Computed values

formula	symmetry	method	excess of the least direct gap over the band gap by DD-r2SCANH [eV]
HgGa2Se2	R-3m	DD-r2SCANH with spin-orbit coupling	0.10
Al6AsP5	C2	DD-r2SCANH with spin-orbit coupling	0.08
RbCu2PaS4	C2/m	DD-r2SCANH with spin-orbit coupling	0.22
Ge3SiO8	Cmmm	DD-r2SCANH with spin-orbit coupling	0.00
AgAlO2	Pna21	DD-r2SCANH with spin-orbit coupling	0.20
Zn2ZrTiN4	Pc	DD-r2SCANH with spin-orbit coupling	0.11
Ca2GeO4	Pnma	DD-r2SCANH with spin-orbit coupling	0.06
K2BiInS4	P2/c	DD-r2SCANH with spin-orbit coupling	0.32
zircon-type LuVO4	I41/amd	DD-r2SCANH with spin-orbit coupling	0.00
SnSb2I2	P-3m1	DD-r2SCANH with spin-orbit coupling	0.12
Ba3Sc2O6	I4/mmm	DD-r2SCANH with spin-orbit coupling	0.00
ZrSF2	Pmma	DD-r2SCANH with spin-orbit coupling	0.00
MgSe	P63/mmc	DD-r2SCANH with spin-orbit coupling	0.00
CaMg2N2	P-3m1	DD-r2SCANH	0.00
BaAg2SiS4	I-42m	DD-r2SCANH with spin-orbit coupling	0.50
CuGa3P2S2	P-4m2	DD-r2SCANH with spin-orbit coupling	0.00